Simulation summary

crystal	space group	system	theory	remark	result
Co	P63/mmc	cleavage through a sheet of Sb on Co sites in the (0001) plane, 4.78 Sb per nm² or 1 per 4 primitive cells of the plane, neutral cell, cut between atomic planes 1.98 Å apart	RPBE on rescaled PBEsol geometries	not checked against measurements	change in the work of rigid separation from the pure host value, per antimony atom -1.49 eV; σ<sub>max</sub> of the rigid traction–separation curve (estimated at the PBEsol peak position) 22.2 GPa; peak traction change Δσ<sub>max</sub>/σ<sub>max</sub>,0 relative to the pure crystal (estimated at the PBEsol peak opening) -23.2 %
Cu	Fm-3m	cleavage along a (111) plane doped with Sb at Cu sites, 4.52 Sb atoms/nm² (1 per 4 primitive surface cells), charge-neutral supercell, cleaved between atomic layers 2.06 Å apart	r2SCAN	not checked against measurements	change in the work of rigid separation from the pure host value, per antimony atom -1.56 eV; theoretical cohesive strength for rigid-block separation 14.9 GPa; relative change in cohesive strength (peak traction) vs. the pure crystal -33.0 %